MACE-MPA-0 (machine-learned potential) run on In₃PAsSb (P3m1, trigonal) finished: lowest optical-branch frequency at the BZ center (negative for an imaginary mode) = 33.22 cm^-1
PBE+D3(BJ) run on CaCdI4 (P2/m) finished: lowest optical-branch frequency at the BZ center (negative for an imaginary mode) = 41.55 cm^-1
SevenNet-l3i5 (machine-learned potential) run on Pd2Ni3 (C2/m) finished: lowest optical-branch frequency at the BZ center (negative for an imaginary mode) = 104.8 cm^-1
PET-OMat-S (machine-learned potential) run on Ni₂GeSi (Pmc2₁, orthorhombic) finished: lowest optical-branch frequency at the BZ center (negative for an imaginary mode) = 121.4 cm^-1
MACE-MPA-0 (machine-learned potential) run on AgCuIn₄ (I422, tetragonal) finished: lowest optical-branch frequency at the BZ center (negative for an imaginary mode) = 50.49 cm^-1
PET-OMat-S (machine-learned potential) run on Pd₂InSb (Pmn2₁, orthorhombic) finished: lowest optical-branch frequency at the BZ center (negative for an imaginary mode) = 60.78 cm^-1
MACE-MPA-0 (machine-learned potential) run on MnCoSb₄ (P2/m, monoclinic) finished: lowest optical-branch frequency at the BZ center (negative for an imaginary mode) = 91.64 cm^-1
DFT-PBE run on lanthanum lutetium oxide (P3m1, trigonal) finished: lowest optical-branch frequency at the BZ center (negative for an imaginary mode) = 93.94 cm^-1, one-third of the trace of the high-frequency dielectric tensor = 4.500